Calculated properties

compound	space group	case	method	remark	result	measured
TiLa2N2TeS	I4mm	-	SevenNet-l3i5 (machine-learned potential)	-	energy of mixing from La2TiN2S2 and La2TiN2Te2 in the I4/mmm structure 2.206 meV/atom	-
SrPd4Bi2	I4/mcm	neutral Bi-on-Pd antisite, 28-atom cell	PBEsol	-	density of states within about 0.4 eV of the Fermi level 0.483 states/eV per atom	-
Sc6AgTe2	P-62m	neutral Ag-on-Te antisite, 27-atom cell	r2SCAN	-	density of states within about 0.4 eV of the Fermi level 1.126 states/eV per atom	-
Ba2Se3S	P1	neutral Se vacancy (VSe) (site 2 of 3), pure-element reservoirs, 36-atom supercell	MACE-MPA-0 (machine-learned potential)	-	formation energy 0.63 eV	-
Tl2AgAsSe4	P1	neutral H in an interstitial position (H_i), pure-element reservoirs, 32-atom supercell	MS1	doubtful: it includes the strain energy of another functional's geometry	formation energy 1.32 eV	-
Bi2Te2Se	P21/m	-	HSE06	-	calculated smallest direct gap 0.916 eV	Bi2Te2Se (R-3m): band gap = 0.3 eV (n-type)
Ti5Se4	I4/m	Nb substituting for Ti (7-fold site), 1 in 15	r2SCAN	-	substitution energy 0.58 eV	-
AlPtMo3Nb3	R3	neutral Mo-on-Nb antisite defect (MoNb), cell size N_atoms = 32	r2SCAN	-	mean outward shift of the defect site's first shell of neighbours -0.018 Å; largest shift of a host atom 0.046 Å	-
LaCeInGe2	Cmmm	-	LDA	doubtful: it includes the strain energy of another functional's geometry	energy of mixing from La2InGe2 and Ce2InGe2 in the P4/mbm structure 7.313 meV/atom	-
In4Ga2PAs5	Pm	Ge substituting for Ga (site 1 of 2), 25% Ge	HSE06	-	calculated gap between filled and empty levels 0.000 eV	-
Sr3IrN3	P63/m	O substituting for N, 1 in 12	r2SCAN	-	density of states within about 0.4 eV of the Fermi level 0.541 states/eV per atom	-
Au2Yb (110)	I4/mmm	7.8 Å thick	PET-OMat-S (machine-learned potential)	-	surface energy 0.83 J/m²	-
PtMo2Ti3 (010)	Cmmm	13.2 Å thick	MS-PBEl	-	density of states within about 0.2 eV of the Fermi level 1.031 states/eV per atom	-
PdF2	Pa-3	Al substituting for Pd, 1 in 8	optB88-vdW	-	density of states within about 0.4 eV of the Fermi level 0.794 states/eV per atom	-
purple plague (AuAl2)	Fm-3m	Hf dopant on an Au site (HfAu), 1 out of 16	PBEsol	doubtful	density of states within about 0.4 eV of the Fermi level 0.312 states/eV per atom	-
Cu3Ni3S8	R-3m	neutral Ni vacancy (VNi), cell size N_atoms = 28	LDA	-	density of states within about 0.4 eV of the Fermi level 0.696 states/eV per atom	-